Simulation summary

When the transition state for diffusion of H into the Ru(10-10) surface (the most weakly bound atom of an adsorbed layer of 10.1 H atoms/nm² (7 per cell), with the others left on the surface, between its most stable site up to 2.15 Å deep and that 2.15 to 4.3 Å deep) is calculated with rev-vdW-DF2 (remark: the saddle leads to a state with another adatom moved), the largest displacement of a host atom (in the cell, from all its H atoms together) is 0.14 Å and the strain energy of the host lattice (in the cell, from all its H atoms together) is 0.49 eV.